DFT results

* the gas-phase reaction Rh(iPr-amd)(chd) + NH3 → Rh(NH2)(chd) + HiPr-amd, chd: 1,3-cyclohexadiene, iPr-amd: N,N'-diisopropylacetamidinato: transition-state theory on r2SCAN-D4//PBE0-D3(BJ) (remark: not checked against measurements; the saddle lies below the separated products; the barrier from the reactants' complex may be much higher) log10 of the rate per molecule in s⁻¹ under 100 Pa of the co-reactant (200 °C) -2.1, log10 of the rate per molecule in s⁻¹ under 100 Pa of the co-reactant (300 °C) 0.0, log10 of the rate per molecule in s⁻¹ under 100 Pa of the co-reactant (400 °C) 1.4
* solid Ga(C12H22N3)(Me)2 (C12H22N3 has SMILES CN(C)Cc1ccc(CNC(C)(C)C)[n-]1), molecular crystal, space group P21/c, Z = 4 in the primitive cell, hypothetical structure based on the Al analogue: PBE0-D4//rev-vdW-DF2 (remark: the same calculation in rev-vdW-DF2 missed its lab check on differences between like compounds) static sublimation energy (no vibrations) 118.1 kJ/mol, sublimation enthalpy at 298 K (estimated as the static energy minus 2RT) 113.2 kJ/mol, D4 dispersion part of the static sublimation energy 114.3 kJ/mol
* gas-phase dissociative electron attachment e⁻ + ZnMe(OSiMe3) → ZnMe⁻ + OSiMe3: PBE0-D3(BJ)//ωB97X-D3(BJ) (remark: not checked against measurements) thermochemical threshold energy at 0 K 3.67 eV
* monoclinic HfO$_2$ (P2$_1$/c, #14), C$_\text{O}$, O site, CN = 4 (Hf), d$_{avg}$ = 2.20 Å, M = 1 μB (q = +1), 0 μB (q = 0), metastable at q = +1: r²SCAN (remark: one charge is never the lowest (negative U); the spin is unsure; the host also self-traps holes; such energies were too low in their lab check) vertical emission energy if radiative (hole capture at charge 0) 0.94 eV, vertical photoionization energy (hole release from charge +1) 3.22 eV